{"compound": "SnSiS2Te2", "space_group": "P2_1", "method": "r2SCAN+D3(BJ)", "absorption edge at α = 10 μm⁻¹ [eV]": 1.992, "reflectance at 589 nm [%]": 28.20, "n at 589 nm": 3.140, "extinction coefficient κ (λ = 589 nm)": 0.594, "n at 193 nm": 2.004, "extinction coefficient κ (λ = 193 nm)": 1.929}
{"compound": "Al3RaBa2Si3H3", "space_group": "R3", "method": "SCAN0", "absorption edge at α = 10 μm⁻¹ [eV]": 2.479, "reflectance at 589 nm [%]": 32.53, "n at 589 nm": 3.655, "extinction coefficient κ (λ = 589 nm)": 0.000, "n at 193 nm": 1.310, "extinction coefficient κ (λ = 193 nm)": 2.177}
{"compound": "RbC3O3", "space_group": "C2/m", "system": "neutral oxygen vacancy (site 2 of 2), supercell of 28 atoms", "method": "PBEsol", "absorption edge at α = 10 μm⁻¹ [eV]": 1.370, "reflectance at 589 nm [%]": 9.447, "n at 589 nm": 1.517, "extinction coefficient κ (λ = 589 nm)": 0.605, "n at 193 nm": 1.518, "extinction coefficient κ (λ = 193 nm)": 0.176}
{"compound": "CuSr2F8", "space_group": "C2/m", "method": "r2SCAN0", "absorption edge at α = 10 μm⁻¹ [eV]": 2.433, "reflectance at 589 nm [%]": 12.44, "n at 589 nm": 2.090, "extinction coefficient κ (λ = 589 nm)": 0.005, "n at 193 nm": 0.475, "extinction coefficient κ (λ = 193 nm)": 0.087}
{"compound": "NbTaBi2O8", "space_group": "P2", "method": "HSE06", "absorption edge at α = 10 μm⁻¹ [eV]": 4.162, "reflectance at 589 nm [%]": 17.61, "n at 589 nm": 2.446, "extinction coefficient κ (λ = 589 nm)": 0.000, "n at 193 nm": 2.665, "extinction coefficient κ (λ = 193 nm)": 1.482}
{"compound": "CrInScO6", "space_group": "Fmm2", "method": "r²SCAN", "absorption edge at α = 10 μm⁻¹ [eV]": 2.711, "reflectance at 589 nm [%]": 21.20, "n at 589 nm": 2.706, "extinction coefficient κ (λ = 589 nm)": 0.000, "n at 193 nm": 1.917, "extinction coefficient κ (λ = 193 nm)": 0.925}
{"compound": "AgLaSe2O8", "space_group": "P-3m1", "method": "r²SCAN", "absorption edge at α = 10 μm⁻¹ [eV]": 4.375, "reflectance at 589 nm [%]": 9.474, "n at 589 nm": 1.889, "extinction coefficient κ (λ = 589 nm)": 0.000, "n at 193 nm": 2.018, "extinction coefficient κ (λ = 193 nm)": 0.571}
{"compound": "BiRh4P3S4", "space_group": "R3", "method": "WC", "absorption edge at α = 10 μm⁻¹ [eV]": 1.427, "reflectance at 589 nm [%]": 54.37, "n at 589 nm": 5.428, "extinction coefficient κ (λ = 589 nm)": 2.502, "n at 193 nm": 1.628, "extinction coefficient κ (λ = 193 nm)": 1.941}
{"compound": "Sc2Ge2O7", "space_group": "Fd-3m", "method": "LAK", "absorption edge at α = 10 μm⁻¹ [eV]": 5.393, "reflectance at 589 nm [%]": 12.13, "n at 589 nm": 2.069, "extinction coefficient κ (λ = 589 nm)": 0.000, "n at 193 nm": 2.487, "extinction coefficient κ (λ = 193 nm)": 1.184, "experiment": "Sc2Ge2O7 (C2/m): refractive index = 1.847"}
{"compound": "TiBaP2O8", "space_group": "P-3", "method": "HSE12s", "absorption edge at α = 10 μm⁻¹ [eV]": 5.031, "reflectance at 589 nm [%]": 8.192, "n at 589 nm": 1.802, "extinction coefficient κ (λ = 589 nm)": 0.000, "n at 193 nm": 1.631, "extinction coefficient κ (λ = 193 nm)": 0.246}
{"compound": "TeO3", "space_group": "R-3c", "method": "SCAN+rVV10", "absorption edge at α = 10 μm⁻¹ [eV]": 3.014, "reflectance at 589 nm [%]": 16.32, "n at 589 nm": 2.356, "extinction coefficient κ (λ = 589 nm)": 0.019, "n at 193 nm": 1.759, "extinction coefficient κ (λ = 193 nm)": 0.574}
{"compound": "K3Na3Cd3Sn2PbS12", "space_group": "C2", "method": "TPSSh", "absorption edge at α = 10 μm⁻¹ [eV]": 2.817, "reflectance at 589 nm [%]": 16.22, "n at 589 nm": 2.349, "extinction coefficient κ (λ = 589 nm)": 0.000, "n at 193 nm": 2.135, "extinction coefficient κ (λ = 193 nm)": 1.416}